Simulation summary

compound & symmetry & theory & C11 [GPa] & C12 [GPa] & C13 [GPa] & C33 [GPa] & C44 [GPa] \\
\hline
Ni$_{3}$PdPt$_{2}$ & P3m1 & SevenNet-l3i5 (machine-learned potential) & 228.5 & 224.9 & 107.6 & 235.0 & -300.0 \\
Mo$_{4}$NbTi$_{3}$ & P4/mmm & PET-OMat-S (machine-learned potential) & 186.1 & 188.1 & 150.2 & 224.6 & -2.00 \\